Simulation summary

compound  symmetry  case  theory  remark  V/N [Å³/atom]
GaInCr$_8$  P4/m, #83  1 + 1 superlattice  PBEsol  not the ground state; doubtful  12.3